## Ba4GeSi (#123), (101) face
r2SCAN results
remark: on (101), N next to Ba, H to Si
energy of NH3's fragments side by side in r2SCAN: -1.05 eV